DFT results

formula  space group  case  method  result  experiment
Ni₂InSnO₆  #146  -  DFT-r2SCAN  bulk modulus 183 GPa  -
LiMgFeCr₂VO₈ (001) surface  #12  -  RPBE  RPBE ΔE_ads(*O) 0.52 eV; CO adsorption energy (RPBE) -1.45 eV; E_ads(O) − E_ads(CO) (RPBE) 1.98 eV  -
La₂CrRuO₆  #14  -  DFT-r2SCAN  calculated density 7.18 g/cm³; E_hull (compound itself excluded from the hull) 37 meV atom⁻¹; atomization energy per atom 6.24 eV/atom  -
EuBr₂  #205  -  r²SCAN+rVV10  enthalpy of formation -2.26 eV/atom  EuBr2 (tetragonal, P4/n): formation enthalpy -719.6 kJ/mol, or -2.486 eV/atom (298.15 K)
Ir₄Si₃As₂Te₃  #5  -  r²SCAN+rVV10  bulk modulus 154 GPa  -
FePd₂ (01-11) surface  #164  -  DFT-r2SCAN  specific surface energy 1.53 J/m^2  -
Al3Si2C2N3  R3m  (11-20) surface  DFT-r2SCAN  specific surface energy 2.67 J/m^2  -
Au5Bi2Sb4  C2/c  (100) surface  r²SCAN+D4  specific surface energy 0.53 J/m^2  -
Mo4PdInN2  P2/m  -  DFT-r2SCAN  calculated density 9.84 g/cm³; E_hull (compound itself excluded from the hull) 108 meV atom⁻¹; atomization energy per atom 5.13 eV/atom; density of states at the Fermi level 0.52 per eV per atom  -
PrIrTe  F-43m  -  r²SCAN+rVV10  atomic volume 24.9 Å3/atom  -
CuBe2GaTe4  I-4  (100) surface  DFT-r2SCAN  specific surface energy 0.72 J/m^2  -
Mn₅Co₃B₃₂  #10  -  DFT-r2SCAN  calculated density 4.59 g/cm³; E_hull (compound itself excluded from the hull) 38 meV atom⁻¹; density of states at the Fermi level 0.14 per eV per atom  -